monoclinic HfO2 (P21/c), Ca on Hf's site next to Ti on Hf's site by DFT-HSE06 (remark: the host may rearrange around Ca_Hf–Ti_Hf(+1)) -> spin magnetic moment in the +1 charge state 1 Bohr magnetons
c-Si, complex of Cu at an interstitial site and a C substitutional (Cu_{i}–C_{Si}) by DFT-HSE06 (remark: the host may rearrange around C_Si–Cu_i(-1)) -> spin magnetic moment in the -1 charge state 0 Bohr magnetons
quartz (SiO2) (P3221, trigonal), complex of an O interstitial and H at an interstitial site (O_{i}–H_{i}) by DFT-HSE06 -> spin magnetic moment in the +1 charge state 0 Bohr magnetons, spin magnetic moment in the 0 charge state 1 Bohr magnetons, spin magnetic moment in the -1 charge state 0 Bohr magnetons
zinc-blende GaAs, complex of Li at an interstitial site and Zn replacing Ga (Li_{i}–Zn_{Ga}) by DFT-HSE06 -> spin magnetic moment in the 0 charge state 0 Bohr magnetons
monoclinic ZrO2, complex of F at an interstitial site and Si replacing Zr (F_{i}–Si_{Zr}) by DFT-HSE06 (remark: some electrons of Si_Zr–F_i(-3) may be the host's own; Si_Zr–F_i can rearrange into a lower defect) -> spin magnetic moment in the -3 charge state 0 Bohr magnetons
4H-SiC (P63mc), P on C's site next to interstitial C by DFT-HSE06 (remark: P_C–C_i(0) is lower with its parts further apart) -> spin magnetic moment in the 0 charge state 1 Bohr magnetons
beta-Si3N4 (P63/m), B on Si's site next to interstitial O by DFT-HSE06 (remark: B_Si–O_i(0) can rearrange into a lower defect; B_Si–O_i can rearrange into a lower defect) -> spin magnetic moment in the 0 charge state 1 Bohr magnetons
alpha-Al2O3, complex of Y replacing Al and Hf replacing Al (Y_{Al}–Hf_{Al}) by DFT-HSE06 (remark: some electrons of Hf_Al–Y_Al(-2) may be the host's own) -> spin magnetic moment in the -2 charge state 1 Bohr magnetons